We ran rev-vdW-DF2 on the band of the scissor of NH2 bonded to two Hf (2 modes per cell) at the reacting site after the step N-H* + HfCl4 → N-HfCl3* + HCl on aminated monoclinic HfO2(001), with 3.8 bridging NH2 and 3.8 bridging OH per nm² (1.1 nm² cell) (remark: not checked against measurements; the product may have lower forms) and found that its per-cell infrared absorption intensity for light polarized normal to the surface is 22 km/mol.

When the band of the Si-Si stretch of SiH2 bonded to C and Si (mixed with the motion of the slab's own bonds; one mode per cell) at the reacting site after the step SiH3CH3(g) → SiH2CH3* + H* (at the two atoms of one dimer (bare Si and bare Si)) on adsorbate-free Si₀.₂₅Ge₀.₇₅(001)-2×1 (lateral cell size 2.5 nm²) is calculated with r²SCAN+rVV10 (remark: not checked against measurements; the product may have lower forms), the per-cell infrared absorption intensity for light polarized normal to the surface is 0.5 km/mol.

We ran DFT (PBEsol) on the band of the antisymmetric C-H stretch of CH2 bonded to C and N (the higher in wavenumber of 2 such; one mode per cell) at the reacting site before the step O-H* + (O)2Hf(NEtMe)2* → (O)3Hf(NEtMe)* + HNEtMe (earlier: Hf(NEtMe)4 binds at O-H and loses NEtMe as HNEtMe, then the grafted group loses NEtMe as HNEtMe to another O-H) on amorphous SiO₂ surface model (OH coverage = 4.1 nm⁻²) (lateral cell size 1.5 nm²) (remark: not checked against measurements; one small patch, and a learned potential made the glass; rough, from few k-points) and found that its sum of the two in-plane components of the infrared intensity per cell is 17 km/mol.

We ran r²SCAN+rVV10 on the band of the symmetric C-H stretch of CH3 bonded to three Mo (one mode per cell) at the reacting site after the step AlMe3 → AlMe2* + Me* on bare Mo(110) (1.1 nm² cell) (remark: not checked against measurements; the product may have lower forms) and found that its per-cell infrared absorption intensity for light polarized normal to the surface is 0.3 km/mol.